Simulation summary

- Cu₅Ge₂ (R-3m), -3.6% biaxial strain in (0001), no Poisson relaxation: PET-MAD-S 1.6 (machine-learned potential) E_strained − E_unstrained 35.40 meV per atom, average in-plane stress (tensile positive) -13.04 GPa
- manganese monotelluride (P6₃/mmc), +6.75% shear deformation between [11-20] and [0001]: WC calculated band gap Eg 0.00 eV; vs experiment: unstrained MnTe (hexagonal, P63/mmc): optical gap = 1.25 eV (300 K, optical absorption and reflection)
- GaAlO₃ (R-3), external pressure of 1.5 GPa: PET-OMat-S (machine-learned potential) volume 9.3 A^3/atom
- Al2SeS (R3m): DFT-LDA bulk elastic modulus 36 GPa
- PdB (Pnma): GGA-PBEsol calculated density 9.562 g/cc, mean nearest-neighbour (NN) spacing 2.026 angstrom, cell length a 6.166 angstrom, lattice parameter b 3.095 angstrom, length of lattice vector c 4.267 angstrom, ⟨d⟩ from the Pd site to its 7 NNs 2.357 angstrom
- rutile germanium oxide (P4₂/mnm), -1.2% [001] uniaxial strain: GGA-PBEsol calculated Eg^dir 1.690 eV; vs experiment: unstrained GeO2 (rutile, P42/mnm): band gap = 4.6 eV
- NbWSSe3 (P3m1), +0.5% biaxial strain in the (0001) plane: PBE+D3(BJ) cell length a 3.327 angstrom, length of lattice vector c 12.50 angstrom, calculated density 7.561 g/cc, mean nearest-neighbour (NN) spacing 2.525 angstrom, minimum distance from Se to its nearest neighbors 2.554 angstrom, maximum first-shell Se–neighbour separation r_max 2.577 angstrom
- CdGeSi₂O₇ (C2), in the CdSnSi₂O₇ lattice: GGA-PBEsol mean nearest-neighbour (NN) spacing 1.746 angstrom, ⟨d⟩ from the Ge site to its 6 NNs 1.978 angstrom
- La₂ScLuO₆ (Pm), +1% strain along [001], no Poisson relaxation: GGA-PBE E_strained − E_unstrained 0.660 meV per atom, uniaxial stress σ (positive in tension) 1.733 GPa
- Ge2BiSb3Se8 (C222): GGA-PBE volume 27.0 A^3/atom
- W₂Mo₂Se₃Te₅ (Pm), +1.5% [010] uniaxial strain: optB88-vdW DOS within ~0.4 eV of EF 0.334 states/eV per atom
- ordered Hf₀.₂Zr₀.₈N (R-3m): WC calculated band gap Eg 0.00 eV